{"formula": "PrIr3B2", "sg": "P6/mmm", "xc": "DFT-PBEsol", "f → unoccupied band transition energy within Hubbard-I [eV]": 2.9}
{"formula": "GdNiSi₃", "sg": "No. 65", "xc": "DFT-PBEsol", "f → unoccupied band transition energy within Hubbard-I [eV]": 7.4}